one Ru atom on a perfect, vacancy-free 1T-PtSe2 ML sheet (freestanding), as-landed position, N_sheet = 48 with PBC
functional: HSE06+rVV10 on r2SCAN+rVV10 geometries
E_HOMO vs. vacuum level on the side with the atom: -5.31 eV
energy of the lowest unoccupied state referenced to the atom-side vacuum level: -4.36 eV

single Co atom on free-standing monolayer 1H-WS2 with a V_WS3 vacancy complex (one W and three neighbouring S, cut from the upper face), relaxed adsorption geometry, approach from above, periodic sheet of 77 atoms
functional: HSE06+rVV10 on r2SCAN+rVV10 geometries
E_HOMO vs. vacuum level on the side with the atom: -5.92 eV
energy of the lowest unoccupied state referenced to the atom-side vacuum level: -5.32 eV

Ti (single atom) / free-standing 1L h-BN with tetravacancy (1 N + 3 adjacent atoms missing), as-landed position, N_sheet = 68 with PBC
functional: r2SCAN+rVV10
E_HOMO vs. vacuum level on the side with the atom: -5.86 eV
energy of the lowest unoccupied state referenced to the atom-side vacuum level: -4.94 eV

single Bi atom on freestanding 1T-ZrS2 monolayer with two S vacancies at nearest sites on opposite faces, as-landed position, N_sheet = 46 with PBC
functional: HSE06+rVV10 on r2SCAN+rVV10 geometries
remark: the spin state depends on the k-mesh
E_HOMO vs. vacuum level on the side with the atom: -5.36 eV
energy of the lowest unoccupied state referenced to the atom-side vacuum level: -5.01 eV